## LuZn3Hf3F21 (Cmc21)
PBE0 results
ε(0): 6

## SnHfC6 (P63mc)
r²SCAN results
ε(0): 11